Calculated properties

According to LAK on r2SCAN geometries, a Ga atom (bonded to 4 O; 3.48 Å from the defect) at an O vacancy holding one H (charge -1; as H on metal; the missing O was bonded to 1 In, 1 Ga and 2 Zn; nearest metals Zn at 1.7 Å, Ga at 2.0 Å, Zn at 2.3 Å, In at 2.5 Å and Zn at 3.2 Å) in a-InGaZnO4 (low density, 4.75 g/cc) (remark: such values missed their lab check; a learned potential made the glass; it may ionize in a larger cell; metals trap two of the electrons, and in HSE06 such forms are almost never as stable as charge +1) has a quadrupole coupling C_Q of ⁷¹Ga of 25.8 MHz.